Within CCSD(T)//ωB97X-D3(BJ), the gas-phase electron-impact dissociative ionization IrCl + e⁻ → Cl⁺ + Ir + 2e⁻ (remark: not checked against measurements) is found to have a thermochemical threshold energy at 0 K of 16.35 eV. the gas-phase reaction e + AlFCl2 → AlCl2 + F⁺ + 2e was studied in r²SCAN-D4//ωB97X-D3(BJ) (remark: not checked against measurements), where its thermochemical threshold energy at 0 K equals 23.98 eV. the gas-phase ion-pair formation e⁻ + SiEt(OMe)3 → SiEt(OMe)2⁺ + OCH3⁻ + e⁻ was studied in B2GP-PLYP-D3(BJ)//ωB97X-D3(BJ) (remark: not checked against measurements), where its thermochemical threshold energy at 0 K equals 9.51 eV. Within r²SCAN-D4//ωB97X-D3(BJ), the gas-phase ion-pair formation e⁻ + SeH(OtBu) → SeH⁻ + OtBu⁺ (rearranged) + e⁻ (remark: not checked against measurements) is found to have a thermochemical threshold energy at 0 K of 5.87 eV.